Simulation summary

With r²SCAN+rVV10, we obtain for initially clean monoclinic HfO₂(-111) with 1.5 HCl per nm² adsorbed (1.31 nm² surface cell) (remark: from a provisional projection) a mean Cl-Hf ICOHP (added Cl bonded to 1 Hf) of -3.72 eV and a mean Cl-Hf bond order ICOBI (added Cl bonded to 1 Hf) of 0.57.